At the r2SCAN level, amorphous B70Li30 oxide (remark: a learned potential made the glass) shows a static dielectric constant of 5.56.